According to HSE03, ZrSi<sub>2</sub>O<sub>6</sub> (space group C222, orthorhombic) has a calculated energy band gap of 6.45 eV.
According to DFT (PBE), Mg<sub>2</sub>ZnSi<sub>3</sub>N<sub>6</sub> (space group P31m, trigonal) has a ρ<sub>calc</sub> of 3.565 g/cc, a ⟨d<sub>NN</sub>⟩ of 1.791 Å, an a of 5.349 Å, a lattice parameter c of 5.306 Å, an average distance between Zn and its 4 nearest neighbours of 2.004 Å and an average distance between Mg and its 4 nearest neighbours of 2.017 Å.
According to DFT (r2SCAN), a 2D slab of orthorhombic lead monoxide (2-layer slab) has an E<sub>vac</sub> − E<sub>CBM</sub> of 2.11 eV.
At the DFT (PBEsol) level, the neutral point defect Li<sub>i</sub> in NaAgO (space group I4/mmm, tetragonal) (36 atoms per supercell, pure elements as reference) shows an E<sub>form</sub> of -1.08 eV.
According to DFT (PBEsol), the (010) surface of Si2COS (space group Cc) (12.3 Å film) has a ⟨d<sub>NN</sub>⟩ of 1.772 Å, a z<sub>max</sub> − z<sub>min</sub> of the slab's atomic positions of 11.44 Å and a separation of the closest pair of atoms of 1.616 Å.
At the PBE+D3(BJ) level, BiSb<sub>3</sub>STe<sub>3</sub>Se<sub>2</sub> (space group Cm, monoclinic) shows an E<sub>f</sub> of -0.16 eV atom⁻¹.
According to SevenNet-l3i5 (machine-learned potential), the neutral point defect V<sub>O</sub> (site 1 of 4) in CsLiH<sub>4</sub>SO<sub>5</sub> (space group Cm, monoclinic) (24 atoms per supercell, pure elements as reference) has an E<sub>form</sub> of 3.75 eV.
At the DFT (r2SCAN) level, the (001) WIrO<sub>4</sub> surface (space group P2<sub>1</sub>/c, monoclinic) (5.2 Å slab) shows a density of states N(E) averaged over approximately E<sub>F</sub> ± 0.2 eV of 0.567 states/eV per atom.
At the SevenNet-0 (machine-learned potential) level, ordered Na<sub>4</sub>Sn<sub>0.5</sub>Ge<sub>0.5</sub>O<sub>3</sub> (space group P1, triclinic) shows a bulk modulus of 31 GPa.
At the PBE0@PBE level, a 2D slab of PbSnO<sub>2</sub> (space group P4mm, tetragonal) (layer count 1) (remark: doubtful) shows an ionization energy of 6.67 eV.
At the DFT (PBEsol) level, Cd<sub>2</sub>HgS<sub>3</sub> (space group Cmc2<sub>1</sub>, orthorhombic) shows a ρ<sub>calc</sub> of 5.766 g/cc, a ⟨d<sub>NN</sub>⟩ of 2.528 Å, an a of 12.42 Å, a lattice parameter b of 7.170 Å, a lattice parameter c of 6.749 Å and an average distance between Cd and its 4 nearest neighbours of 2.526 Å.
According to MACE-MPA-0 (machine-learned potential), the (10-10) Pt<sub>2</sub>B surface (space group P6<sub>3</sub>/mmc, hexagonal) (10.2 Å slab) (remark: doubtful: the cells may differ in a second way, such as a distortion that only some of them made, so their differences needn't come from the stated change) has a surface formation energy of 1.11 J m-2.
According to r2SCAN+rVV10, a 2D slab of GeBi<sub>2</sub>Se<sub>2</sub>Te<sub>2</sub> (space group R3m, rhombohedral) (2-layer slab) (remark: doubtful) has an electron work function of 4.12 eV.
According to DFT (r2SCAN), the point defect Sr<sub>Ba</sub> in BaAu<sub>5</sub> (space group P6/mmm, hexagonal) (1 out of 6) has an average distance from the dopant site to its 18 nearest neighbors of 3.556 Å and a ΔV/V (per-atom volumes) of -0.709 %.
At the DFT (PBEsol) level, the (11-20) ordered In<sub>0.25</sub>Ga<sub>0.25</sub>Al<sub>0.5</sub>N surface (space group P3m1, trigonal) (6.5 Å slab) shows a ⟨d<sub>NN</sub>⟩ of 1.875 Å, a z<sub>max</sub> − z<sub>min</sub> of the slab's atomic positions of 5.395 Å and a separation of the closest pair of atoms of 1.779 Å.
At the r2SCAN+rVV10 level, BaSrLiReO<sub>6</sub> (space group F-43m, cubic) shows a calculated widest band gap in the vicinity of the Fermi level of 1.980 eV and a calculated highest occupied to lowest unoccupied eigenvalue gap of 1.980 eV.